Computed values

Calculations on the Fe1 La2 Mo1 O6 (10-1) surface [P21/c, #14] with r2SCAN (remark: may be polar) yield a surface energy of 1.29 J m⁻². Calculations on the (101) surface of Mo4NH2 [Pbam] with r2SCAN yield a surface energy of 2.27 J m⁻².